First-principles data

Q: What does r²SCAN+rVV10 on rescaled r²SCAN geometries give for a Cl(i) center in TaC (Fm-3m) (most stable site, Cl takes a site of C and pushes that atom out, Cl next to 6 C and 6 Ta, host C displaced off the lattice sites, Cl taken from HCl with release of H2) (remark: not checked against measurements; the small cell strains the interstitial, raising its energy)?
A: The solution energy E_sol excluding zero-point energy is 8.97 eV and the ZPE-corrected solution energy (ZPE from r2SCAN) is 8.98 eV.

Q: What does r²SCAN+rVV10 give for polar orthorhombic (Pca21) Hf0.5Zr0.5O2 with Be on 3.12% of the cation sites and compensating vacancies on 1.56% of the O sites ((001) film at -2% biaxial strain, one quasi-random Zr16Hf15BeO63 cell)?
A: The effective coordination number (ECN) of O is 3.3 and the average bond length of O is 2.091 Å.